Computed values

With r²SCAN with HSE06 band edges, we obtain for a Cr-for-Nb substitution in R-niobium pentoxide (under the most favorable growth conditions for the defect) a formation energy with Fermi level at valence band top (charge +1) of 0.47 eV, a formation energy with Fermi level at valence band top (charge 0) of 1.61 eV, a formation energy with Fermi level at valence band top (charge -1) of 3.90 eV and a formation energy with Fermi level at valence band top (charge -2) of 6.51 eV.
With r²SCAN with HSE06 band edges, we obtain for a Mo-for-vanadium substitution in VZnAgO4 (I-4) (in equilibrium with the competing phases the host would decompose into) (remark: further charges may be stable) a formation energy with Fermi level at valence band top (charge +1) of -1.07 eV and a formation energy with Fermi level at valence band top (charge 0) of 1.75 eV.
Calculations on a Mn-for-Nb substitution in NbK3Se4 (Pnma) (under the most favorable growth conditions for the defect) with r²SCAN+rVV10 with HSE06 band edges (remark: further charges may be stable) yield a formation energy with Fermi level at valence band top (charge +2) of 1.48 eV, a formation energy with Fermi level at valence band top (charge 0) of 0.77 eV, a formation energy with Fermi level at valence band top (charge -1) of 2.31 eV, a formation energy with Fermi level at valence band top (charge -2) of 4.50 eV and a formation energy with Fermi level at valence band top (charge -3) of 7.38 eV.
With r²SCAN+rVV10 with HSE06 band edges, we obtain for Mo on V's site in alpha-V2O5 (Pmmn) (in the growth that favours it most) (remark: further charges may be stable) a formation energy with Fermi level at valence band top (charge +1) of -2.25 eV and a formation energy with Fermi level at valence band top (charge 0) of 0.47 eV.